Computed values

With r2SCAN with a full core hole, we obtain for an O atom (neighbours In at 2.07 Å (which has 5 O), In at 2.10 Å (6 O), In at 2.20 Å (6 O)) in amorphous In-Zn-O with In:Zn = 5:1 (defect-free, quenched sample 2, rearranged to a lower form, 1 eV broadening, energy scale calibrated to ZnO's measured peak) (remark: such values missed their lab check; a learned potential made the glass) an O K-edge absorption onset at a cross section of 0.25 Mb of 531.11 eV, an O K-edge absorption centroid position in the 528–548 eV window of 538.21 eV, a photon energy of the 1st of 4 absorption maxima at the oxygen K edge of 533.3 eV, an energy of the 2nd of 4 peaks in the O K-edge XANES of 535.7 eV, an O K-edge XAS peak energy E_peak (3rd of 4) of 537.8 eV and an energy of the 4th of 4 peaks in the oxygen K-edge X-ray absorption spectrum of 547.1 eV. With r2SCAN with a full core hole, we obtain for an O atom (neighbours Ga at 1.92 Å (which has 4 O), In at 2.27 Å (6 O), Zn at 2.28 Å (5 O), In at 2.33 Å (6 O), In at 2.51 Å (6 O)) in amorphous phase of In-Ga-Zn-O with 3:2:1 cation stoichiometry (defect-free, quenched sample 5, 1 eV broadening, energy scale calibrated to ZnO's measured peak) (remark: such values missed their lab check; a learned potential made the glass) an O K-edge absorption onset at a cross section of 0.25 Mb of 531.78 eV, an O K-edge absorption centroid position in the 528–548 eV window of 538.20 eV, a photon energy of the 1st of 4 absorption maxima at the oxygen K edge of 533.2 eV, an energy of the 2nd of 4 peaks in the O K-edge XANES of 535.5 eV, an O K-edge XAS peak energy E_peak (3rd of 4) of 537.7 eV and an energy of the 4th of 4 peaks in the oxygen K-edge X-ray absorption spectrum of 541.9 eV. With LAK with a full core hole on r2SCAN geometries, we obtain for an O atom (neighbours Ga at 1.81 Å (which has 4 O), Zn at 2.03 Å (4 O), In at 2.07 Å (5 O)) in amorphous phase of In-Ga-Zn-O with 2:1:3 cation stoichiometry (defect-free, quenched sample 7, 1 eV broadening, energy scale calibrated to ZnO's measured peak) (remark: such values missed their lab check; a learned potential made the glass) an O K-edge absorption onset at a cross section of 0.25 Mb of 531.70 eV, an O K-edge absorption centroid position in the 528–548 eV window of 538.70 eV, a photon energy of the 1st of 3 absorption maxima at the oxygen K edge of 533.2 eV, an energy of the 2nd of 3 peaks in the O K-edge XANES of 537.1 eV and an O K-edge XAS peak energy E_peak (3rd of 3) of 540.1 eV. Calculations on an O atom (of a hydroxyl; neighbours In at 2.22 Å (which has 5 O), Ga at 2.22 Å (6 O), In at 2.43 Å (6 O); H at 0.971 Å; 0.97 Å from the defect) at interstitial H (charge +1; as a hydroxyl; nearest metals In at 2.6 Å, Ga at 2.6 Å, In at 2.7 Å, In at 2.8 Å and In at 3.5 Å) in amorphous In-Ga-O with In:Ga = 2:1 (1 eV broadening, energy scale calibrated to ZnO's measured peak) with r2SCAN with half a core hole (remark: such values missed their lab check; a learned potential made the glass) yield an O K-edge absorption onset at a cross section of 0.25 Mb of 533.28 eV, an O K-edge absorption centroid position in the 528–548 eV window of 539.60 eV and an O K-edge absorption peak energy (single peak) of 536.3 eV. With LAK with a full core hole on r2SCAN geometries, we obtain for an O atom (neighbours Ga at 1.80 Å (which has 4 O), Ga at 1.83 Å (4 O), Ga at 1.92 Å (5 O)) in amorphous-phase Ga2O3 (defect-free, quenched sample 5, 1 eV broadening, energy scale calibrated to ZnO's measured peak) (remark: such values missed their lab check; a learned potential made the glass) an O K-edge absorption onset at a cross section of 0.25 Mb of 532.92 eV, an O K-edge absorption centroid position in the 528–548 eV window of 539.15 eV, a photon energy of the 1st of 4 absorption maxima at the oxygen K edge of 535.1 eV, an energy of the 2nd of 4 peaks in the O K-edge XANES of 536.8 eV, an O K-edge XAS peak energy E_peak (3rd of 4) of 539.8 eV and an energy of the 4th of 4 peaks in the oxygen K-edge X-ray absorption spectrum of 543.5 eV. Calculations on an O atom (neighbours Zn at 1.89 Å (which has 4 O), Zn at 1.96 Å (4 O), Zn at 1.99 Å (4 O), Zn at 2.00 Å (4 O)) in amorphous Ga-Zn-O with Ga:Zn = 1:5 (defect-free, quenched sample 1, 1 eV broadening, energy scale calibrated to ZnO's measured peak) with r2SCAN with half a core hole (remark: such values missed their lab check; a learned potential made the glass) yield an O K-edge absorption onset at a cross section of 0.25 Mb of 532.34 eV, an O K-edge absorption centroid position in the 528–548 eV window of 538.91 eV, a photon energy of the 1st of 2 absorption maxima at the oxygen K edge of 535.3 eV and an energy of the 2nd of 2 peaks in the O K-edge XANES of 543.4 eV. Calculations on an O atom (neighbours Ga at 1.92 Å (which has 5 O), Zn at 1.97 Å (5 O), Zn at 1.98 Å (4 O), Zn at 2.08 Å (4 O)) in amorphous phase of In-Ga-Zn-O with 1:3:6 cation stoichiometry (defect-free, quenched sample 5, 1 eV broadening, energy scale calibrated to ZnO's measured peak) with LAK with a full core hole on r2SCAN geometries (remark: such values missed their lab check; a learned potential made the glass) yield an O K-edge absorption onset at a cross section of 0.25 Mb of 532.37 eV, an O K-edge absorption centroid position in the 528–548 eV window of 538.69 eV, a photon energy of the 1st of 3 absorption maxima at the oxygen K edge of 534.3 eV, an energy of the 2nd of 3 peaks in the O K-edge XANES of 538.2 eV and an O K-edge XAS peak energy E_peak (3rd of 3) of 540.4 eV. Calculations on an O atom (neighbours Ga at 1.85 Å (which has 4 O), Ga at 1.86 Å (4 O), In at 2.18 Å (6 O)) in amorphous In-Ga-O with In:Ga = 1:5 (defect-free, quenched sample 6, 1 eV broadening, energy scale calibrated to ZnO's measured peak) with r2SCAN with a full core hole (remark: such values missed their lab check; a learned potential made the glass) yield an O K-edge absorption onset at a cross section of 0.25 Mb of 532.30 eV, an O K-edge absorption centroid position in the 528–548 eV window of 538.49 eV, a photon energy of the 1st of 3 absorption maxima at the oxygen K edge of 534.2 eV, an energy of the 2nd of 3 peaks in the O K-edge XANES of 536.6 eV and an O K-edge XAS peak energy E_peak (3rd of 3) of 544.7 eV. Calculations on an O atom (neighbours Ga at 1.80 Å (which has 4 O), Zn at 1.88 Å (4 O), Ga at 2.02 Å (5 O)) in amorphous Ga-Zn oxide (Ga:Zn = 2:1) (defect-free, quenched sample 1, 1 eV broadening, energy scale calibrated to ZnO's measured peak) with r2SCAN with a full core hole (remark: such values missed their lab check; a learned potential made the glass) yield an O K-edge absorption onset at a cross section of 0.25 Mb of 532.40 eV, an O K-edge absorption centroid position in the 528–548 eV window of 539.00 eV, a photon energy of the 1st of 3 absorption maxima at the oxygen K edge of 534.2 eV, an energy of the 2nd of 3 peaks in the O K-edge XANES of 537.9 eV and an O K-edge XAS peak energy E_peak (3rd of 3) of 544.3 eV. With r2SCAN with half a core hole, we obtain for an O atom (of a hydroxyl; neighbours Ga at 1.89 Å (which has 5 O), Ga at 1.90 Å (5 O); H at 1.004 Å; 1.0 Å from the defect) at interstitial H (charge +1; as a hydroxyl; nearest metals Zn at 2.4 Å, Ga at 2.6 Å, Ga at 2.6 Å, Zn at 2.8 Å and Zn at 2.8 Å) in amorphous Ga-Zn-O with Ga:Zn = 5:1 (1 eV broadening, energy scale calibrated to ZnO's measured peak) (remark: such values missed their lab check; a learned potential made the glass) an O K-edge absorption onset at a cross section of 0.25 Mb of 534.31 eV, an O K-edge absorption centroid position in the 528–548 eV window of 540.92 eV, a photon energy of the 1st of 3 absorption maxima at the oxygen K edge of 537.5 eV, an energy of the 2nd of 3 peaks in the O K-edge XANES of 540.8 eV and an O K-edge XAS peak energy E_peak (3rd of 3) of 542.7 eV. With r2SCAN with a full core hole, we obtain for an O atom (of a hydroxyl; neighbours Zn at 1.88 Å (which has 4 O), In at 2.13 Å (5 O); H at 1.016 Å; 1.02 Å from the defect) at interstitial H (charge +1; as a hydroxyl; nearest metals Zn at 2.3 Å, In at 2.7 Å, Zn at 2.8 Å, In at 2.9 Å and Zn at 3.0 Å) in amorphous In-Zn-O with In:Zn = 1:2 (1 eV broadening, energy scale calibrated to ZnO's measured peak) (remark: such values missed their lab check; a learned potential made the glass; includes a lasting rearrangement of the glass) an O K-edge absorption onset at a cross section of 0.25 Mb of 532.73 eV, an O K-edge absorption centroid position in the 528–548 eV window of 539.72 eV, a photon energy of the 1st of 3 absorption maxima at the oxygen K edge of 534.3 eV, an energy of the 2nd of 3 peaks in the O K-edge XANES of 539.1 eV and an O K-edge XAS peak energy E_peak (3rd of 3) of 544.9 eV. With r2SCAN with a full core hole, we obtain for an O atom (neighbours Ga at 1.95 Å (which has 5 O), Ga at 2.10 Å (5 O), In at 2.14 Å (5 O), In at 2.17 Å (6 O); 2.45 Å from the defect) at an O vacancy (charge 0; the missing O was bonded to 1 In, 2 Ga and 1 Zn; nearest metals Ga at 1.5 Å, Zn at 1.7 Å, Ga at 2.3 Å, In at 2.3 Å and Ga at 3.5 Å) in amorphous phase of In-Ga-Zn-O with 1:4:1 cation stoichiometry (1 eV broadening, energy scale calibrated to ZnO's measured peak) (remark: such values missed their lab check; a learned potential made the glass) an O K-edge absorption onset at a cross section of 0.25 Mb of 532.10 eV, an O K-edge absorption centroid position in the 528–548 eV window of 538.98 eV, a photon energy of the 1st of 4 absorption maxima at the oxygen K edge of 533.5 eV, an energy of the 2nd of 4 peaks in the O K-edge XANES of 538.2 eV, an O K-edge XAS peak energy E_peak (3rd of 4) of 541.6 eV and an energy of the 4th of 4 peaks in the oxygen K-edge X-ray absorption spectrum of 546.0 eV.